Sc2ZnAl (space group Fm-3m, #225) by SOGGA -> DOS near E_F (about ±0.2 eV) 0.618 states/eV per atom, mean Fermi speed 3.455 10⁵ m/s
ScHfN (space group P-6m2) by HISS+SOC -> DOS near E_F (about ±0.2 eV) 0.277 states/eV per atom
SrCoRuGe2 (space group I-4m2) by r²SCAN -> DOS near E_F (about ±0.2 eV) 0.491 states/eV per atom, directionally averaged bare plasma frequency 3.382 eV, ħω_p,ab 2.846 eV, ħω_p,c 4.257 eV, (ρλ)_avg over directions 18.30 10⁻¹⁶ Ω m², basal-plane ρλ 23.44 10⁻¹⁶ Ω m²
V4CP2N (space group P-3m1, #164) by rev-vdW-DF2 -> DOS near E_F (about ±0.2 eV) 0.591 states/eV per atom
La2ZnCu (space group Amm2, #38) by SG4 -> DOS near E_F (about ±0.2 eV) 1.122 states/eV per atom, mean Fermi speed 2.366 10⁵ m/s
MgNiCuZn (space group F-43m, #216), at 10 GPa by SCAN -> DOS near E_F (about ±0.2 eV) 0.385 states/eV per atom, mean Fermi speed 8.234 10⁵ m/s
Zr2MoRh (space group P4/mmm), on the lattice of Zr2MoAg by r²SCAN -> DOS near E_F (about ±0.2 eV) 0.846 states/eV per atom, mean Fermi speed 3.264 10⁵ m/s, directionally averaged bare plasma frequency 4.178 eV, ħω_p,ab 4.249 eV, ħω_p,c 4.034 eV, (ρλ)_avg over directions 12.51 10⁻¹⁶ Ω m²
CoSn4 (space group Ccce), on the lattice of AuSn4 by r²SCAN (remark: doubtful) -> DOS near E_F (about ±0.2 eV) 0.633 states/eV per atom
Zr2V2C3Si (space group Imm2, #44) by GGA-PBEsol -> DOS near E_F (about ±0.2 eV) 0.436 states/eV per atom
In2Ge (space group C2/m, #12) by DFT-LDA -> DOS near E_F (about ±0.2 eV) 0.415 states/eV per atom
In4PBiSb2 (space group R3m, #160) by TASK -> DOS near E_F (about ±0.2 eV) 0.040 states/eV per atom
V2PdCu (space group P4/mmm, #123), on the lattice of V2NiCu by GGA-PBEsol -> DOS near E_F (about ±0.2 eV) 0.940 states/eV per atom, mean Fermi speed 3.711 10⁵ m/s, directionally averaged bare plasma frequency 6.084 eV, ħω_p,ab 6.644 eV, ħω_p,c 4.772 eV, (ρλ)_avg over directions 5.982 10⁻¹⁶ Ω m²
LaAgO3 (space group R-3c, #167) by r²SCAN -> DOS near E_F (about ±0.2 eV) 0.177 states/eV per atom
TlInS (space group Cmcm, #63), -0.8% biaxial strain in the (001) plane by r²SCAN -> DOS near E_F (about ±0.2 eV) 0.167 states/eV per atom, strain energy 0.872 meV atom⁻¹, mean in-plane stress (negative in compression) -0.612 GPa
PtZn2Ga (space group P4/mmm, #123) by r²SCAN -> DOS near E_F (about ±0.2 eV) 0.224 states/eV per atom, directionally averaged bare plasma frequency 6.750 eV, ħω_p,ab 6.662 eV, ħω_p,c 6.922 eV, (ρλ)_avg over directions 11.53 10⁻¹⁶ Ω m², basal-plane ρλ 11.72 10⁻¹⁶ Ω m²
Ag2Ga2STe3 (space group P3m1) by r2SCAN+D3(BJ) -> DOS near E_F (about ±0.2 eV) 0.657 states/eV per atom